First-principles data

| compound | symmetry | system | measured | functional | remark | result |
|---|---|---|---|---|---|---|
| (11-1)-oriented TaWO5 surface | C2/c, monoclinic | outermost layer a half-occupied layer of W, subsurface O | - | r2SCAN+U | - | W surface-atom displacement along the outward normal, referenced to the slab center -0.23 angstrom |
| Y5Ge2.25Ga0.75 | P63/mcm | random alloy | - | r²SCAN | - | alloy formation energy relative to the end members -8.6 meV per atom; interaction parameter Ω -0.122 eV per shared site; net spin magnetization 0.00 μB/atom; calculated density 5.37 g/cm³; volume expansion relative to Vegard's rule 0.0 % |
| (110)-oriented GdLuO3 surface | Pnma, orthorhombic | outermost layer Gd (out of GdO), subsurface O, O (out of GdO), O, 2 Lu, O, GdO, O, O, GdO and O | - | r²SCAN | - | m_loc of the uppermost Gd sites 6.76 μB |
| ZnAl10O16 | R3m | (11-20) surface, ending in half a plane of Al4O8 over ZnAl6O8, from the bulk band edges | - | HSE06 | - | valence band maximum below the vacuum level 8.2 eV |
| Tl2SiS3 | P-1, triclinic | silicon monovacancy (V_Si) | - | r2SCAN+rVV10 with HSE06 band edges | - | unpaired electron count at charge +2 0.00; unpaired electron count at charge +1 1; unpaired electron count at charge 0 0.00; unpaired electron count at charge -2 0.00; unpaired electron count at charge -4 0.00 |
| (001)-oriented Ba11In6O3 surface | I4/mcm, tetragonal | outermost layer Ba4O3, subsurface 2 Ba | - | r²SCAN | - | work function Φ 2.0 eV |
| BaRuP | P4/nmm, tetragonal | - | - | r2SCAN+rVV10 | - | formation energy per atom -1.0 eV per atom |
| Nb0.5Mn0.5NiP | Pnma | random alloy | - | r²SCAN | - | formation energy per atom -0.8 eV per atom |
| Ba2SrSeO6 | Fm-3m, cubic | substitutional lithium impurity at the strontium site (Li_Sr) | - | r2SCAN with HSE06 band edges | - | (0/−) level relative to the valence band maximum 0.89 eV; (0/−) level's depth below the conduction band minimum 3.67 eV |
| Cu3VTe3Se | R3m | (10-11) surface, ending in half a plane of Cu over Te and, on the other side, ending in half a plane of Cu over 2 Te | - | r²SCAN | - | average surface energy 0.44 J/m^2; empty surface state depth below EC 0.23 eV; mean direction-averaged surface stress (tensile positive) 0.1 N/m |
| YP5 | P2_1/m, monoclinic | phosphorus monovacancy (V_P), site 4f at 0.29 0.53 0.4, in the growth that favours it most | - | r2SCAN with HSE06 band edges | - | formation energy E_f of the defect with charge +1 for a Fermi level at the top of the valence band 0.95 eV; formation energy E_f of the defect with charge 0 for a Fermi level at the top of the valence band 1.62 eV; formation energy E_f of the defect with charge -1 for a Fermi level at the top of the valence band 2.78 eV |
| YSc3O6 | P21/m | Y vacancy, in the growth that favours it most | - | r2SCAN with HSE06 band edges | further charges may be stable | formation energy E_f of the defect with charge +1 for a Fermi level at the top of the valence band 4.21 eV; formation energy E_f of the defect with charge 0 for a Fermi level at the top of the valence band 4.88 eV; formation energy E_f of the defect with charge -1 for a Fermi level at the top of the valence band 5.47 eV; formation energy E_f of the defect with charge -2 for a Fermi level at the top of the valence band 6.14 eV; formation energy E_f of the defect with charge -3 for a Fermi level at the top of the valence band 7.45 eV |
| WMoS4 | Cmm2, orthorhombic | - | - | r2SCAN+rVV10 | - | exfoliation energy per unit area 20.8 meV/Å^2; E_exf 60 meV per atom; exfoliation energy relative to a lower-energy bulk stacking 22.5 meV/Å^2 |
| 2H β-GaSe | - | - | density = 5.03 g/cm³ (hexagonal) | r2SCAN+rVV10 | - | distance to the convex hull 0.0 meV per atom; cohesive energy 3.54 eV per atom; calculated density 5.02 g/cm³ |
| (30-1)-oriented HgZnS2 surface | Cm, monoclinic | outermost layer S, subsurface Hg2Zn2S3, from the bulk band edges | - | r²SCAN | - | valence band maximum below the vacuum level 6.0 eV |
| monoclinic ZrO2 | P2_1/c, monoclinic | chlorine-nitrogen pair (Cl_O–N_O) | - | r²SCAN | the host may rearrange around Cl_O–N_O(+2) | metastable (2+/+) level relative to the valence band maximum 1.31 eV |
| (101)-oriented Sr2CuO3 surface | Immm, orthorhombic | outermost layer Sr, subsurface O, from the bulk band edges | - | r²SCAN | The ionisation energy lies outside the usual range, so it may be wrong | valence band maximum below the vacuum level 1.7 eV |
| c-In2O3 | - | titanium-zinc pair (Ti_In–Zn_In) | - | HSE06 | - | net spin moment at charge +1 1 μB; net spin moment at charge 0 0 μB |
| (101)-oriented layered perovskite BaLa2In2O7 surface | - | outermost layer LaO2, subsurface InO, from the bulk band edges | - | r²SCAN | - | valence band maximum below the vacuum level 3.8 eV |
| MnB4O7 | Cmcm | (010) surface, ending in O over 2 B, Mn, 4 O and 2 O, from the bulk band edges | - | r2SCAN+U | - | CBM depth below vacuum 0.8 eV |
| IrSbP | P21/c | interstitial H | - | r2SCAN with HSE06 band edges | - | (+/−) level relative to the valence band maximum 1.08 eV; (+/−) level's depth below the conduction band minimum 0.38 eV |
| Mo0.75Cr2.25Ge | Pm-3n, cubic | randomly substituted solid solution | - | r²SCAN | - | cell volume per atom 13 Å3/atom |
| AgIn(SO4)2 | C2/m, monoclinic | substitutional tin impurity at the indium site (Sn_In) | - | r2SCAN with HSE06 band edges | - | (+/−) level relative to the valence band maximum 2.48 eV; (+/−) level's depth below the conduction band minimum 1.83 eV |
| InGaZnO4 | P2/m, monoclinic | nitrogen-vacancy pair (N_O–V_Ga), an ordered alloy | - | r²SCAN | the host may rearrange around N_O–v_Ga(+2); the host may rearrange around N_O–v_Ga(+1) | (2+/+) level relative to the valence band maximum 1.05 eV |